Computed values

Formula, Space group, System, Functional, Remark, Result
Cd2V2O7 (cadmium pyrovanadate), No. 12, conduction-band electrons, HSE06 + spin-orbit coupling, -, Seebeck coefficient at 600 K and a carrier concentration of 1e+18 cm⁻³ -724 uV/K; Seebeck coefficient at 600 K and a carrier concentration of 1e+19 cm⁻³ -526 uV/K; Seebeck coefficient at 600 K and a carrier concentration of 1e+20 cm⁻³ -330 uV/K; Seebeck coefficient at 600 K and a carrier concentration of 1e+21 cm⁻³ -154 uV/K
pyrite-type magnesium ditelluride, -, conduction-band electrons, HSE06 + spin-orbit coupling, -, Seebeck coefficient at 600 K and a carrier concentration of 1e+18 cm⁻³ -625 uV/K; Seebeck coefficient at 600 K and a carrier concentration of 1e+19 cm⁻³ -430 uV/K; Seebeck coefficient at 600 K and a carrier concentration of 1e+20 cm⁻³ -256 uV/K; Seebeck coefficient at 600 K and a carrier concentration of 1e+21 cm⁻³ -113 uV/K
In2TeS4, No. 87, conduction-band electrons, r²SCAN + spin-orbit coupling, -, Seebeck coefficient at 600 K and a carrier concentration of 1e+18 cm⁻³ -558 uV/K; Seebeck coefficient at 600 K and a carrier concentration of 1e+19 cm⁻³ -361 uV/K; Seebeck coefficient at 600 K and a carrier concentration of 1e+20 cm⁻³ -176 uV/K; Seebeck coefficient at 600 K and a carrier concentration of 1e+21 cm⁻³ -57 uV/K
AlNaGe, No. 129, p-type conduction, HSE06 + spin-orbit coupling, -, Seebeck coefficient at 600 K and a carrier concentration of 1e+18 cm⁻³ 50 uV/K; Seebeck coefficient at 600 K and a carrier concentration of 1e+19 cm⁻³ 51 uV/K; Seebeck coefficient at 600 K and a carrier concentration of 1e+20 cm⁻³ 60 uV/K; Seebeck coefficient at 600 K and a carrier concentration of 1e+21 cm⁻³ 58 uV/K
BaAgSeF, P4/nmm, holes, HSE06 + spin-orbit coupling, -, Seebeck coefficient at 600 K and a carrier concentration of 1e+18 cm⁻³ 609 uV/K; Seebeck coefficient at 600 K and a carrier concentration of 1e+19 cm⁻³ 412 uV/K; Seebeck coefficient at 600 K and a carrier concentration of 1e+20 cm⁻³ 222 uV/K; Seebeck coefficient at 600 K and a carrier concentration of 1e+21 cm⁻³ 87 uV/K
TmKS2, No. 166, p-type conduction, r²SCAN + spin-orbit coupling, -, Seebeck coefficient at 600 K and a carrier concentration of 1e+18 cm⁻³ 631 uV/K; Seebeck coefficient at 600 K and a carrier concentration of 1e+19 cm⁻³ 434 uV/K; Seebeck coefficient at 600 K and a carrier concentration of 1e+20 cm⁻³ 248 uV/K; Seebeck coefficient at 600 K and a carrier concentration of 1e+21 cm⁻³ 98 uV/K
Ca4SrSe5, No. 12, conduction-band electrons, HSE06 + spin-orbit coupling, -, Seebeck coefficient at 600 K and a carrier concentration of 1e+18 cm⁻³ -578 uV/K; Seebeck coefficient at 600 K and a carrier concentration of 1e+19 cm⁻³ -380 uV/K; Seebeck coefficient at 600 K and a carrier concentration of 1e+20 cm⁻³ -192 uV/K; Seebeck coefficient at 600 K and a carrier concentration of 1e+21 cm⁻³ -55 uV/K
TaCu2AgS4, No. 111, p-type conduction, HSE06 + spin-orbit coupling, -, Seebeck coefficient at 600 K and a carrier concentration of 1e+18 cm⁻³ 669 uV/K; Seebeck coefficient at 600 K and a carrier concentration of 1e+19 cm⁻³ 471 uV/K; Seebeck coefficient at 600 K and a carrier concentration of 1e+20 cm⁻³ 278 uV/K; Seebeck coefficient at 600 K and a carrier concentration of 1e+21 cm⁻³ 111 uV/K
B1 magnesium selenide, -, conduction-band electrons, HSE06 + spin-orbit coupling, -, Seebeck coefficient at 600 K and a carrier concentration of 1e+18 cm⁻³ -522 uV/K; Seebeck coefficient at 600 K and a carrier concentration of 1e+19 cm⁻³ -325 uV/K; Seebeck coefficient at 600 K and a carrier concentration of 1e+20 cm⁻³ -145 uV/K
Ag2CdSiTeS3, Cm, electrons, r²SCAN + spin-orbit coupling, -, Seebeck coefficient at 600 K and a carrier concentration of 1e+18 cm⁻³ -377 uV/K; Seebeck coefficient at 600 K and a carrier concentration of 1e+19 cm⁻³ -190 uV/K; Seebeck coefficient at 600 K and a carrier concentration of 1e+20 cm⁻³ -63 uV/K
Sr3B2S6, No. 15, p-type conduction, HSE06 + spin-orbit coupling, -, Seebeck coefficient at 600 K and a carrier concentration of 1e+18 cm⁻³ 695 uV/K; Seebeck coefficient at 600 K and a carrier concentration of 1e+19 cm⁻³ 497 uV/K; Seebeck coefficient at 600 K and a carrier concentration of 1e+20 cm⁻³ 298 uV/K; Seebeck coefficient at 600 K and a carrier concentration of 1e+21 cm⁻³ 108 uV/K
Cd4OF6, P42/nmc, holes, HSE06 + spin-orbit coupling, "The holes are so heavy that they may hop rather than move in bands, which the calculation assumes", Seebeck coefficient at 600 K and a carrier concentration of 1e+18 cm⁻³ 841 uV/K; Seebeck coefficient at 600 K and a carrier concentration of 1e+19 cm⁻³ 643 uV/K; Seebeck coefficient at 600 K and a carrier concentration of 1e+20 cm⁻³ 444 uV/K; Seebeck coefficient at 600 K and a carrier concentration of 1e+21 cm⁻³ 245 uV/K
CaSnAs2O8, No. 12, conduction-band electrons, r²SCAN + spin-orbit coupling, -, Seebeck coefficient at 600 K and a carrier concentration of 1e+18 cm⁻³ -487 uV/K; Seebeck coefficient at 600 K and a carrier concentration of 1e+19 cm⁻³ -292 uV/K; Seebeck coefficient at 600 K and a carrier concentration of 1e+20 cm⁻³ -120 uV/K
Au5Rb7O2, No. 71, p-type conduction, r²SCAN + spin-orbit coupling, "The undoped crystal's own electrons and holes change the coefficient by 10 μV/K or more up to 10¹⁸ per cm³ at 600 K and up to 10²⁰ at 900 K, and the second set's often at heavier doping and lower temperature too. Those values, of which some even have their sign reversed, hang on the gap, and on giving electrons and holes the same relaxation time. r2SCAN usually makes a gap too narrow", Seebeck coefficient at 600 K and a carrier concentration of 1e+18 cm⁻³ 338 uV/K; Seebeck coefficient at 600 K and a carrier concentration of 1e+19 cm⁻³ 494 uV/K; Seebeck coefficient at 600 K and a carrier concentration of 1e+20 cm⁻³ 299 uV/K; Seebeck coefficient at 600 K and a carrier concentration of 1e+21 cm⁻³ 92 uV/K
Cs2PSe5, No. 2, conduction-band electrons, r²SCAN + spin-orbit coupling, -, Seebeck coefficient at 600 K and a carrier concentration of 1e+18 cm⁻³ -646 uV/K; Seebeck coefficient at 600 K and a carrier concentration of 1e+19 cm⁻³ -448 uV/K; Seebeck coefficient at 600 K and a carrier concentration of 1e+20 cm⁻³ -252 uV/K; Seebeck coefficient at 600 K and a carrier concentration of 1e+21 cm⁻³ -62 uV/K
CuGaO2 (copper gallium oxide), No. 33, conduction-band electrons, r²SCAN + spin-orbit coupling, "The undoped crystal's own electrons and holes change the coefficient by 10 μV/K or more up to 10¹⁹ per cm³ at 600 K and up to 10¹⁹ at 900 K, and the second set's often at heavier doping and lower temperature too. Those values hang on the gap, and on giving electrons and holes the same relaxation time. r2SCAN usually makes a gap too narrow. HSE06 gives these bands a gap of 1.53 eV", Seebeck coefficient at 600 K and a carrier concentration of 1e+18 cm⁻³ -412 uV/K; Seebeck coefficient at 600 K and a carrier concentration of 1e+19 cm⁻³ -351 uV/K; Seebeck coefficient at 600 K and a carrier concentration of 1e+20 cm⁻³ -176 uV/K; Seebeck coefficient at 600 K and a carrier concentration of 1e+21 cm⁻³ -45 uV/K